First-principles data

At the HSE06 hybrid DFT level, a missing C atom adjacent to P on the C site in 4H-carborundum (space group P63mc) (kk configuration on C sites, total magnetic moment 0 μ_B for q = +3 and 1 μ_B for q = +2) (remark: the pair isn't bound at some charges; such energies were too low in their lab check) shows a vertical photoluminescence energy for electron capture at charge +3 of 1.67 eV, an E_opt (vertical), electron photoionization to the conduction band from charge +2 of 2.82 eV, a vertical PL energy, valence band hole captured by the defect at q = +2 of 0.32 eV and a vertical valence-band-to-defect transition energy, initial charge +3 of 1.47 eV.
According to HSE06 hybrid DFT, a missing In atom adjacent to Ti on the In site in bixbyite diindium trioxide (at In sites with 6 O neighbors (average 2.18 Å) and 6 O neighbors (average 2.19 Å), spin moment 2 μB in the +2 charge state and 1 μB in the +1 charge state) (remark: the same atoms are lower as another defect; such energies were too low in their lab check) has a vertical photoluminescence energy for electron capture at charge +2 of 0.97 eV.
According to DD-r2SCAN, Ca on Hf's site next to interstitial F in monoclinic HfO2 (space group P21/c) (net spin 1 μB at charge -2 and 0 μB at charge -3, in a metastable form at charge -2) (remark: one charge is never the lowest (negative U); the host also self-traps holes; such values missed their lab check) has a vertical PL energy, valence band hole captured by the defect at q = -3 of 0.79 eV and a vertical valence-band-to-defect transition energy, initial charge -2 of 4.10 eV.
According to HISS, Co on Ga's site in zinc-blende GaP (space group F-43m) (net spin 2 μB at charge 0 and 3 μB at charge -1) (remark: depends on the cell's size; such values missed their lab check) has a vertical photoluminescence energy for electron capture at charge 0 of 2.32 eV and a vertical valence-band-to-defect transition energy, initial charge 0 of 0.22 eV.